crystal; space group; functional; remark; formation energy from the elements [eV atom⁻¹]
CdHgSSe; R3m; PBE; -; -0.38
SnHg3Se3Te; Pm; r2SCAN; doubtful: it includes the strain energy of another functional's geometry; -0.17
ordered Ge0.5Si0.5C; P3m1; PET-MAD-S 1.6 (machine-learned potential); -; 0.02
Ta2NbCN2; Pm; PBE; -; -0.87
Pb2TiSnO6; Pmm2; r2SCAN; doubtful: it includes the strain energy of another functional's geometry; -2.13
V6FeAu; Pm-3; PBEsol; -; -0.13
ordered In2.5Al0.5N2P; Cm; MACE-MPA-0+D3(BJ) (machine-learned potential); -; -0.17
YAu2Tl; Fm-3m; MACE-MPA-0 (machine-learned potential); -; -0.57
SnGeSi4N8; Pm; PBE; -; -0.58
TaNb2CN2; C2/m; MACE-MPA-0 (machine-learned potential); -; -0.84
Ca2SO; P4/mmm; r2SCAN; -; -2.56
Mn2Co2N; Cmmm; r2SCAN; doubtful: it includes the strain energy of another functional's geometry; -0.21